DFT results

| compound | system | method | remark | result |
|---|---|---|---|---|
| first intermediate in the aqueous cleavage of the Si-Si bond of Si(SiH3)(CH3)(OH)-SiH3 (a cluster model of silicon with carbon) by OH⁻ | 3 further explicit waters, etchant at 1 mol/L, associative path; at this point: adduct | B3LYP-D4/C-PCM | - | Si-Si distance (bond to the leaving group) 2.360 Å |
| the fourth transition state in the aqueous cleavage of the Si-N bond of Si(NH2)2F-NH2 (a cluster model of silicon nitride) by acid hydrolysis with H3O⁺ | 3 further explicit waters, etchant at 1 mol/L, associative path; at this point: Si-O forms | ωB97M-V/SMD//B3LYP-D4 | the vibrations don't confirm a saddle | Si-N Wiberg bond order (bond to the leaving group) 0.47; intrinsic atomic orbital charge on the central Si 1.83 e; intrinsic atomic orbital charge on the leaving N -0.75 e; Si-O Wiberg bond order (forming bond) 0.23 |
| gas-phase electron-impact dissociative ionization e + RhCl4 → RhCl3⁺ + Cl + 2e | - | PBE0-D3(BJ)//ωB97X-D3(BJ) | not checked against measurements; a ground state's spin is unsure | thermochemical threshold energy at 0 K 11.86 eV |
| isolated system of one neutral beryllium atom and one neutral iron atom | pair energy minus the sum of the isolated-atom energies, lowest state found | scalar-relativistic CCSD(T) | not checked against measurements | interaction energy (0.35 Å apart) 618.4 eV; interaction energy (0.4 Å apart) 438.5 eV; interaction energy (0.45 Å apart) 321.7 eV; interaction energy (0.5 Å apart) 241.1 eV; interaction energy (0.6 Å apart) 137.9 eV; interaction energy (0.7 Å apart) 78.71 eV |